Relaxed structures from a DFT study of these cases:
- solid Cd(C17H29)2 (C17H29 has SMILES CC(C)(C)c1cc(C(C)(C)C)[c-](C(C)(C)C)c1); molecular crystal
- gaseous Cd(C17H29)2 (C17H29 has SMILES CC(C)(C)c1cc(C(C)(C)C)[c-](C(C)(C)C)c1)

They can include metastable forms, forms that only their symmetry keeps from distorting, and reference structures, such as a clean host or a free molecule. Many lattices were held, and may come from another functional.

The crystal (Cd(C17H29)2), relaxed in rev-vdW-DF2 with the lattice free:
{"group": "P2_1/c", "cell": {"a": 8.907, "b": 11.432, "c": 16.649, "beta": 112.0}, "sites": [["C", "4e", 0.0105, 0.6682, 0.6548], ["C", "4e", 0.0528, 0.7262, 0.8878], ["C", "4e", 0.0643, 0.2292, 0.408], ["C", "4e", 0.077, 0.6565, 0.085], ["C", "4e", 0.1657, 0.1546, 0.3696], ["C", "4e", 0.1672, 0.5832, 0.1612], ["C", "4e", 0.1718, 0.6015, 0.4859], ["C", "4e", 0.1855, 0.2234, 0.9941], ["C", "4e", 0.191, 0.7329, 0.4712], ["C", "4e", 0.2035, 0.6932, 0.0505], ["C", "4e", 0.3278, 0.5745, 0.1716], ["C", "4e", 0.3478, 0.6412, 0.1033], ["C", "4e", 0.3481, 0.7436, 0.4534], ["C", "4e", 0.3939, 0.0658, 0.7965], ["C", "4e", 0.4073, 0.0897, 0.2045], ["C", "4e", 0.4607, 0.505, 0.2389], ["C", "4e", 0.4623, 0.5803, 0.8063], ["Cd", "2c", 0, 0, 0.5], ["H", "4e", 0.0433, 0.7144, 0.3339], ["H", "4e", 0.0602, 0.581, 0.4964], ["H", "4e", 0.0659, 0.2242, 0.6064], ["H", "4e", 0.0757, 0.6074, 0.6282], ["H", "4e", 0.0785, 0.6379, 0.8693], ["H", "4e", 0.0846, 0.1188, 0.8323], ["H", "4e", 0.096, 0.1233, 0.3036], ["H", "4e", 0.0971, 0.7014, 0.7169], ["H", "4e", 0.1131, 0.5447, 0.2038], ["H", "4e", 0.1307, 0.1655, 0.0279], ["H", "4e", 0.1698, 0.5511, 0.429], ["H", "4e", 0.2189, 0.0778, 0.4109], ["H", "4e", 0.2457, 0.204, 0.5383], ["H", "4e", 0.2664, 0.2079, 0.3663], ["H", "4e", 0.2748, 0.57, 0.5426], ["H", "4e", 0.2805, 0.1728, 0.9822], ["H", "4e", 0.2967, 0.1255, 0.7573], ["H", "4e", 0.3036, 0.0407, 0.1589], ["H", "4e", 0.3339, 0.696, 0.3933], ["H", "4e", 0.3445, 0.0081, 0.8338], ["H", "4e", 0.3619, 0.1452, 0.2446], ["H", "4e", 0.3698, 0.6351, 0.7582], ["H", "4e", 0.3767, 0.6647, 0.9449], ["H", "4e", 0.4041, 0.5326, 0.8444], ["H", "4e", 0.4455, 0.1389, 0.6494], ["H", "4e", 0.4522, 0.7051, 0.5061], ["H", "4e", 0.4552, 0.1476, 0.1668], ["H", "4e", 0.4607, 0.6451, 0.0922], ["H", "4e", 0.4907, 0.1196, 0.8427]]}

A free molecule (34 C, 1 Cd and 58 H atoms), relaxed in rev-vdW-DF2:
93
pbc="F F F"
H -1.326 2.29 3.172
H 1.326 -2.29 -3.172
H 2.344 0.28 2.111
H -2.344 -0.28 -2.111
H 1.803 2.493 5.134
H 1.896 4.24 4.762
H 0.315 3.413 4.804
H 3.143 2.605 1.603
H 3.526 3.788 2.881
H 3.483 2.05 3.266
H -0.163 4.255 2.405
H 1.416 5.081 2.443
H 1.031 3.952 1.118
H -1.803 -2.493 -5.134
H -1.896 -4.24 -4.762
H -0.315 -3.413 -4.804
H -3.143 -2.605 -1.603
H -3.526 -3.788 -2.881
H -3.483 -2.05 -3.266
H 0.163 -4.255 -2.405
H -1.416 -5.081 -2.443
H -1.031 -3.952 -1.118
H -3.306 1.698 2.099
H -4.458 0.605 2.909
H -3.207 1.433 3.863
H -3.779 -1.463 3.946
H -2.159 -2.162 3.761
H -2.387 -0.732 4.789
H -2.361 -1.772 1.036
H -4.012 -1.277 1.47
H -2.973 -0.18 0.53
H 3.306 -1.698 -2.099
H 4.458 -0.605 -2.909
H 3.207 -1.433 -3.863
H 3.779 1.463 -3.946
H 2.159 2.162 -3.761
H 2.387 0.732 -4.789
H 2.361 1.772 -1.036
H 4.012 1.277 -1.47
H 2.973 0.18 -0.53
H 1.189 -3.224 4.11
H 1.582 -1.49 4.286
H -0.1 -2.039 4.449
H 0.078 -4.061 2.018
H -1.322 -3.013 2.299
H -0.457 -2.942 0.743
H 2.257 -3.349 1.831
H 1.935 -2.108 0.598
H 2.818 -1.689 2.095
H -1.189 3.224 -4.11
H -1.582 1.49 -4.286
H 0.1 2.039 -4.449
H -0.078 4.061 -2.018
H 1.322 3.013 -2.299
H 0.457 2.942 -0.743
H -2.257 3.349 -1.831
H -1.935 2.108 -0.598
H -2.818 1.689 -2.095
Cd 0 0 0
C -0.639 1.494 2.89
C 0.639 -1.494 -2.89
C 1.292 0.485 2.287
C -1.292 -0.485 -2.287
C 0.771 1.683 2.732
C -0.771 -1.683 -2.732
C -1.023 0.195 2.573
C 1.023 -0.195 -2.573
C 1.373 3.3 4.519
C 3.002 2.843 2.671
C 0.911 4.132 2.198
C -1.373 -3.3 -4.519
C -3.002 -2.843 -2.671
C -0.911 -4.132 -2.198
C -3.411 0.946 2.897
C -2.708 -1.217 3.854
C -2.976 -0.919 1.349
C 3.41 -0.946 -2.897
C 2.708 1.217 -3.854
C 2.976 0.919 -1.349
C 0.836 -2.201 3.898
C -0.331 -3.054 1.834
C 1.993 -2.29 1.687
C -0.836 2.201 -3.898
C 0.331 3.054 -1.834
C -1.993 2.29 -1.687
C 0.221 -0.527 2.142
C -0.221 0.527 -2.142
C 1.513 2.973 3.018
C -1.513 -2.973 -3.018
C -2.485 -0.264 2.658
C 2.485 0.264 -2.658
C 0.643 -1.999 2.378
C -0.643 1.999 -2.378

A free molecule (34 C, 1 Cd and 58 H atoms), relaxed in rev-vdW-DF2:
93
pbc="F F F"
H 3.796 -1.324 -0.448
H -3.866 1.022 1.047
H 0.539 -0.414 -3.133
H -0.007 0.767 2.965
H 1.878 1.802 -3.384
H 3.333 1.813 -4.415
H 2.122 0.522 -4.602
H 4.733 0.707 -1.13
H 4.841 1.913 -2.437
H 3.444 1.919 -1.328
H 4.993 -1.181 -2.847
H 3.923 -1.241 -4.27
H 5.144 0.058 -4.123
H -3.57 1.428 4.553
H -4.406 -0.125 4.847
H -4.688 0.773 3.333
H -0.89 -1.202 4.088
H -2.215 -1.264 5.276
H -1.334 0.262 5.009
H -4.014 -1.323 1.976
H -3.79 -2.182 3.524
H -2.465 -2.133 2.33
H 3.387 -1.727 1.777
H 3.278 -3.392 2.401
H 4.052 -3.089 0.83
H 0.789 -4.769 0.055
H 2.531 -4.733 -0.291
H 1.949 -5.09 1.358
H -0.228 -2.677 1.519
H 0.887 -3.308 2.752
H 0.97 -1.597 2.262
H -3.985 1.176 -1.286
H -4.246 2.77 -2.04
H -4.616 2.538 -0.317
H -2.97 4.728 -1.414
H -1.532 4.66 -0.376
H -3.142 4.436 0.338
H -0.574 2.597 -1.941
H -2.013 2.98 -2.91
H -1.747 1.32 -2.331
H 0.549 -3.361 -3.479
H 0.671 -4.425 -2.061
H -0.818 -4.423 -3.041
H -2.272 -3.864 -1.071
H -0.897 -3.907 0.042
H -1.931 -2.459 -0.033
H -2.432 -2.513 -2.933
H -2.019 -1.003 -2.092
H -1.134 -1.487 -3.568
H 0.906 4.76 2.186
H -0.152 3.616 3.06
H -0.786 4.528 1.673
H 1.86 4.142 -0.05
H 0.224 4.045 -0.718
H 1.341 2.671 -0.905
H 2.637 2.966 1.76
H 2.164 1.366 1.141
H 1.663 1.887 2.774
Cd -0.059 0.035 -0.129
C 2.812 -1.353 -0.91
C -2.813 1.199 1.256
C 1.111 -0.812 -2.299
C -0.794 1 2.252
C 2.452 -0.576 -2.055
C -2.118 0.626 2.366
C 1.731 -2.085 -0.423
C -1.962 1.95 0.448
C 2.635 1.161 -3.866
C 4.146 1.269 -1.873
C 4.427 -0.564 -3.562
C -3.924 0.5 4.077
C -1.735 -0.635 4.51
C -3.288 -1.549 2.773
C 3.227 -2.778 1.488
C 1.766 -4.478 0.459
C 0.802 -2.622 1.892
C -3.915 2.263 -1.12
C -2.522 4.218 -0.546
C -1.642 2.383 -2.059
C -0.015 -3.787 -2.634
C -1.462 -3.257 -0.635
C -1.594 -1.86 -2.643
C 0.102 4.015 2.066
C 1.006 3.465 -0.216
C 1.819 2.228 1.741
C 0.56 -1.755 -1.295
C -0.591 1.836 1.049
C 3.396 0.322 -2.831
C -2.751 -0.257 3.423
C 1.852 -2.977 0.819
C -2.47 2.694 -0.794
C -0.608 -2.657 -1.763
C 0.556 2.874 1.128
